Simulation summary

## C1 Mo2 (space group Pbcn, no. 60), solute Sc atoms, rich limits from the elemental reference phases or the onset of spontaneous vacancy formation, neglecting secondary compound phases
r2SCAN results
remark: this method missed its lab check
equilibrium activation energy of diffusion by Mo vacancies, from its most stable site (Mo-rich): 5.09 eV
equilibrium activation energy of diffusion by Mo vacancies, from its most stable site (C-rich): 4.84 eV